When BaScSiF (P4/nmm) (+1.5% biaxial strain in the (100) plane, other dimensions held) is calculated with GW (G0W0@r2SCAN), the calculated minimum direct energy gap is 1.718 eV.